Compound, Space group, Functional, Result
Cs3Ce2PuSe6, C2/m, HSE06, calculated bandgap 2.34 eV
Sn5SbTe4, I4/mmm, r2SCAN+rVV10, ΔE_f -0.21 eV atom⁻¹